{"compound": "WSi", "space_group": "P213, No. 198", "method": "DFT (r2SCAN)", "calculated bandgap energy [eV]": 0.00}
{"compound": "Cs2Rb3IO6", "space_group": "C2/m", "method": "hybrid DFT (HSE06)", "calculated bandgap energy [eV]": 3.38}